First-principles data

Crystal; System; Theory; Remark; Log10 of the zero-point-corrected forward rate per second (at 125 °C); Log10 of the zero-point-corrected forward rate per second (at 400 °C)
Si dangling bond backed by two Si and one Ge near the interface of the HfO2/SiO2 stack on Si0.5Ge0.5(001) strained to Si; 0.5 Å into the Si0.5Ge0.5 from interface 1, the upper (001) face of Si0.5Ge0.5 against SiO2, total charge 0, reaction: Si-H → bare Si + H in a nearby bond; RPBE + transition-state theory with a kT/h prefactor; "one path at one site in one model; the same calculation in HSE06 missed its lab check"; -15.3; -3.5